Computed values

With DFT-r2SCAN, we obtain for SrLa3Al2 (Pmc2_1) a ⟨V_Bader⟩(Sr) of 22.3 Å³, a ⟨V_Bader⟩(La) of 29.2 Å³ and a ⟨V_Bader⟩(Al) of 40.3 Å³. Calculations on Rb2KNaI4 (P2/m) with r²SCAN+rVV10 yield a ⟨V_Bader⟩(Rb) of 30.3 Å³, a ⟨V_Bader⟩(K) of 22.2 Å³, a ⟨V_Bader⟩(Na) of 11.3 Å³ and a ⟨V_Bader⟩(I) of 62.0 Å³. Calculations on rorisite (CaClF) (P4/nmm) with DFT-r2SCAN yield a ⟨V_Bader⟩(Ca) of 12.1 Å³, a ⟨V_Bader⟩(Cl) of 26.9 Å³ and a ⟨V_Bader⟩(F) of 12.4 Å³. With DFT-r2SCAN, we obtain for AgAuNb2Se4 (P-3m1) a ⟨V_Bader⟩(Ag) of 24.9 Å³, a ⟨V_Bader⟩(Au) of 25.9 Å³, a ⟨V_Bader⟩(Nb) of 14.4 Å³ and a ⟨V_Bader⟩(Se) of 23.3 Å³. Calculations on La6RuRh2Ir (R3) with DFT-r2SCAN yield a ⟨V_Bader⟩(La) of 27.6 Å³, a ⟨V_Bader⟩(Ru) of 31.7 Å³, a ⟨V_Bader⟩(Rh) of 31.3 Å³ and a ⟨V_Bader⟩(Ir) of 33.7 Å³. Calculations on Ni3SnS4 (C2) with DFT-r2SCAN yield a ⟨V_Bader⟩(Ni) of 12.8 Å³, a ⟨V_Bader⟩(Sn) of 18.9 Å³ and a ⟨V_Bader⟩(S) of 22.1 Å³. With DFT-r2SCAN, we obtain for K5NaO3 (C2/m) a ⟨V_Bader⟩(K) of 23.8 Å³, a ⟨V_Bader⟩(Na) of 12.2 Å³ and a ⟨V_Bader⟩(O) of 25.5 Å³. With DFT-r2SCAN, we obtain for Sc2Mn2Ni15 (R-3m) a ⟨V_Bader⟩(Sc) of 10.8 Å³, a ⟨V_Bader⟩(Mn) of 11.3 Å³ and a ⟨V_Bader⟩(Ni) of 12.4 Å³. With DFT-r2SCAN, we obtain for CsOCN (Ima2) a ⟨V_Bader⟩(Cs) of 36.6 Å³, a ⟨V_Bader⟩(C) of 7.5 Å³, a ⟨V_Bader⟩(O) of 19.2 Å³ and a ⟨V_Bader⟩(N) of 22.1 Å³. With DFT-r2SCAN, we obtain for KLiP2O6 (C2/c) a ⟨V_Bader⟩(K) of 20.1 Å³, a ⟨V_Bader⟩(Li) of 3.1 Å³, a ⟨V_Bader⟩(P) of 2.9 Å³ and a ⟨V_Bader⟩(O) of 17.7 Å³. Calculations on Rb2H7P3O9 (P-1) with DFT-r2SCAN yield a ⟨V_Bader⟩(Rb) of 27.2 Å³, a ⟨V_Bader⟩(H) of 5.6 Å³, a ⟨V_Bader⟩(P) of 3.8 Å³ and a ⟨V_Bader⟩(O) of 19.2 Å³. Calculations on TiNb3V8 (P3m1) with DFT-r2SCAN yield a ⟨V_Bader⟩(Ti) of 11.3 Å³, a ⟨V_Bader⟩(Nb) of 17.6 Å³ and a ⟨V_Bader⟩(V) of 14.4 Å³. With DFT-r2SCAN, we obtain for U2PH2S (P-3m1) a ⟨V_Bader⟩(U) of 19.0 Å³, a ⟨V_Bader⟩(P) of 22.9 Å³, a ⟨V_Bader⟩(H) of 6.1 Å³ and a ⟨V_Bader⟩(S) of 22.2 Å³. With DFT-r2SCAN, we obtain for LaHfNbO6 (P-31c) a ⟨V_Bader⟩(La) of 19.4 Å³, a ⟨V_Bader⟩(Hf) of 10.0 Å³, a ⟨V_Bader⟩(Nb) of 8.9 Å³ and a ⟨V_Bader⟩(O) of 15.1 Å³. With DFT-r2SCAN, we obtain for SrZnSn3 (I4mm) a ⟨V_Bader⟩(Sr) of 22.0 Å³, a ⟨V_Bader⟩(Zn) of 19.8 Å³ and a ⟨V_Bader⟩(Sn) of 32.3 Å³. With r²SCAN+rVV10, we obtain for Na3La2NpSe6 (C2/m) a ⟨V_Bader⟩(Na) of 9.8 Å³, a ⟨V_Bader⟩(La) of 21.9 Å³, a ⟨V_Bader⟩(Np) of 22.2 Å³ and a ⟨V_Bader⟩(Se) of 39.2 Å³. Calculations on ordered Hf0.5Zr1.5Au (P4mm) with DFT-r2SCAN yield a ⟨V_Bader⟩(Hf) of 18.0 Å³, a ⟨V_Bader⟩(Zr) of 17.8 Å³ and a ⟨V_Bader⟩(Au) of 25.5 Å³. Calculations on trisodium nitride (Pnma) with DFT-r2SCAN yield a ⟨V_Bader⟩(Na) of 11.8 Å³ and a ⟨V_Bader⟩(N) of 35.7 Å³. With r²SCAN+rVV10, we obtain for Cs2TiP2 (Ibam) a ⟨V_Bader⟩(Cs) of 39.7 Å³, a ⟨V_Bader⟩(Ti) of 11.2 Å³ and a ⟨V_Bader⟩(P) of 40.5 Å³. With r²SCAN+rVV10, we obtain for LiYIn2Cl6 (P21/c) a ⟨V_Bader⟩(Li) of 3.7 Å³, a ⟨V_Bader⟩(Y) of 13.6 Å³, a ⟨V_Bader⟩(In) of 29.9 Å³ and a ⟨V_Bader⟩(Cl) of 30.6 Å³. Calculations on Ti2AsSe2 (R-3m) with r²SCAN+rVV10 yield a ⟨V_Bader⟩(Ti) of 9.9 Å³, a ⟨V_Bader⟩(As) of 23.6 Å³ and a ⟨V_Bader⟩(Se) of 28.5 Å³. Calculations on Li2CeCu2S4 (C2/m) with DFT-r2SCAN yield a ⟨V_Bader⟩(Li) of 4.3 Å³, a ⟨V_Bader⟩(Ce) of 17.9 Å³, a ⟨V_Bader⟩(Cu) of 13.1 Å³ and a ⟨V_Bader⟩(S) of 29.4 Å³. Calculations on Ga8BiAs7 (F-43m) with DFT-r2SCAN yield a ⟨V_Bader⟩(Ga) of 17.4 Å³, a ⟨V_Bader⟩(Bi) of 35.0 Å³ and a ⟨V_Bader⟩(As) of 29.5 Å³. Calculations on NiPd6Al (Cmmm) with DFT-r2SCAN yield a ⟨V_Bader⟩(Ni) of 11.2 Å³, a ⟨V_Bader⟩(Pd) of 16.3 Å³ and a ⟨V_Bader⟩(Al) of 6.2 Å³. Calculations on KHgOCl (Pmma) with r²SCAN+rVV10 yield a ⟨V_Bader⟩(K) of 21.1 Å³, a ⟨V_Bader⟩(Hg) of 24.3 Å³, a ⟨V_Bader⟩(O) of 15.8 Å³ and a ⟨V_Bader⟩(Cl) of 35.5 Å³. Calculations on GaTeSe2 (P1) with r²SCAN+rVV10 yield a ⟨V_Bader⟩(Ga) of 14.9 Å³, a ⟨V_Bader⟩(Te) of 33.0 Å³ and a ⟨V_Bader⟩(Se) of 33.7 Å³. With DFT-r2SCAN, we obtain for BeP2O6 (C2221) a ⟨V_Bader⟩(Be) of 1.3 Å³, a ⟨V_Bader⟩(P) of 2.8 Å³ and a ⟨V_Bader⟩(O) of 17.1 Å³. Calculations on NaAgThBr6 (P4_2nm) with r²SCAN+rVV10 yield a ⟨V_Bader⟩(Na) of 9.4 Å³, a ⟨V_Bader⟩(Ag) of 20.1 Å³, a ⟨V_Bader⟩(Th) of 21.3 Å³ and a ⟨V_Bader⟩(Br) of 40.2 Å³. With r²SCAN+rVV10, we obtain for C6H9BrN4O (P-1) a ⟨V_Bader⟩(C) of 9.9 Å³, a ⟨V_Bader⟩(H) of 4.0 Å³, a ⟨V_Bader⟩(O) of 20.9 Å³, a ⟨V_Bader⟩(N) of 13.4 Å³ and a ⟨V_Bader⟩(Br) of 41.7 Å³. Calculations on Pd3ZnB (Cc) with DFT-r2SCAN yield a ⟨V_Bader⟩(Pd) of 16.2 Å³, a ⟨V_Bader⟩(Zn) of 12.2 Å³ and a ⟨V_Bader⟩(B) of 6.7 Å³. Calculations on Cu2MnS3 (C2/m) with DFT-r2SCAN yield a ⟨V_Bader⟩(Cu) of 12.3 Å³, a ⟨V_Bader⟩(Mn) of 10.2 Å³ and a ⟨V_Bader⟩(S) of 22.5 Å³. With r²SCAN+U, we obtain for Ac2NpO5 (C2/c) a ⟨V_Bader⟩(Ac) of 22.8 Å³, a ⟨V_Bader⟩(Np) of 17.4 Å³ and a ⟨V_Bader⟩(O) of 15.9 Å³.